[mBEEF] Pd6AuSn [P-6m2]: density of states within about 0.4 eV of the Fermi level = 0.921 states/eV per atom